Calculated properties

crystal  space group  functional  remark  ΔHf [eV/atom]
Al3AsSb2  P6_3mc  DFT-r2SCAN  -  -0.35
TaWVC3  R3  DFT-HSE06  -  -0.16
Pt2NiAl  P4/mmm  DFT-r2SCAN  -  -0.69
TaNbS2  P-31m  DFT (LDA)  -  -1.14
Sn5GeSe6  C2/m  DFT-r2SCAN  -  -0.36
Ca2Zn3Si  R-3m  DFT-r2SCAN  -  -0.30
RuPdNi2  P4/mmm  r2SCAN-L  doubtful: a missing or small moment may come from starting with too little spin, or none  0.22
SrIn2  I4_1/amd  vdW-DF-C09  -  -0.44
ordered Mg0.5Hg0.5S0.25Se0.75  P3m1  DFT-r2SCAN  -  -0.86
TaNiCo4  F-43m  RPA@PBEsol  doubtful: it includes the strain energy of another functional's geometry  -0.04
Sc2NS  P6_3/mmc  DFT-PBEsol  -  -2.04
Ba2ScSnO6  Fm-3m  DFT (LDA)  -  -2.90
BaB2ZrS3O3  P1  WC  -  -2.18
TaNi4Cu  F-43m  DFT-HSE06  doubtful: it includes the strain energy of another functional's geometry  -0.09
Zn2InN  R-3m  DFT-HSE06  -  0.22
Cs2SrZn2SeS3  Cm  optB86b-vdW  doubtful: it includes the strain energy of another functional's geometry  -1.37
Sc4SnC2Se  P-6m2  MACE-MPA-0 (machine-learned potential)  -  -0.96
V6NiPt  Pm-3  DFT-r2SCAN  -  -0.32
TlTeH  P-1  r2SCAN+rVV10  doubtful: it relaxed to a cell whose proportions differ from the given one's by over 8%  -0.05
CaRu2Ge2  I4/mmm  LAK  -  -0.55
TaPd  Pmma  DFT-r2SCAN  -  -0.23
WIr2Cu  I4/mmm  DFT-r2SCAN  -  -0.19
BaCaPF  P4/nmm  DFT-HSE06  -  -2.22
In3Al4P4Bi3  R3m  r2SCAN+SOC  doubtful: it includes the strain energy of another functional's geometry  -0.23